First-principles data

At the r2SCAN+D3(BJ) level, a sheet of Sb₂S₂Te (No. 160) (3 layers) shows a mean distance to the nearest neighbour of 2.820 Å, a height between the outermost atoms of 25.84 Å and a mean spacing of the layers of 9.606 Å.